Computed values

Be1 Na6 O4 (P6₃mc) by HSE => calculated band gap 3.64 eV
MnCuP (Pnma) by r²SCAN => nearest neighbours (Cu–P) 2.33 Å, nearest neighbours (Mn–P) 2.44 Å
As1 C2 Ge1 Mn4 (P6̄m2) by r²SCAN => elastic constant (C11) 236 GPa, elastic constant (C12) 98.7 GPa, elastic constant (C13) 114 GPa, elastic constant (C33) 262 GPa, elastic constant (C44) 89.7 GPa
AgRh2F12 (P-1) by HSE => calculated band gap 1.67 eV
Mn1 Nb1 Ni9 V1 (R3m) by r²SCAN => nearest neighbours (Ni–Ni) 2.45 Å, nearest neighbours (V–Ni) 2.50 Å, nearest neighbours (Mn–Ni) 2.52 Å, nearest neighbours (Nb–Ni) 2.53 Å
As2 Mg1 Ni1 O7 (P2₁/c) by r2SCAN+U => energy above hull 14 meV/atom, density 4.32 g/cm³
Ga4 Mg3 Zn2 (C2/m) by r²SCAN => mean Bader charge (Mg) 1.57 e, mean Bader charge (Zn) -0.71 e, mean Bader charge (Ga) -0.83 e
Ag1 La1 Zn1 (Pnma) by r²SCAN => volume 23.2 Å³ per atom
Cr1 Cu1 S4 Ti1 (Cm) by r²SCAN => hole mass (at 20° from the normal to the ab plane) 0.29 m_e, hole mass (along b) 0.66 m_e, hole mass (at 20° from a) 3.3 m_e
Mn3 O6 Sr1 (Cc) by r2SCAN+U => other spins edge below the valence band top 1.24 eV, other spins edge above the conduction band bottom 1.17 eV
La6Co2C (C2/m) by r2SCAN+rVV10 => nearest neighbours (La–Co) 2.48 Å, nearest neighbours (La–C) 2.51 Å
F5 Na1 Rh1 (C2/c) by HSE => sizes of the largest moments within atomic spheres (Rh) 0.59 μB
Ir1 Mn2 Si1 (F4̄3m) by r²SCAN => formation energy -0.42 eV per atom
C10H24Mn2O14 (P-1) by r2SCAN + spin-orbit coupling => magnetic anisotropy constant 0.028 MJ/m³, magnetic anisotropy energy 0.038 meV per magnetic atom
Sb1 Ta5 (Cmmm) by r²SCAN => width of hyperbolic range 0.00 eV, mean interband ε2 from 800 to 2500 nm 40
Ag2 N1 Sr4 (I4/mmm) by r²SCAN => reflectance (450 nm) 35 %, reflectance (550 nm) 37 %, reflectance (633 nm) 34 %, reflectance (650 nm) 35 %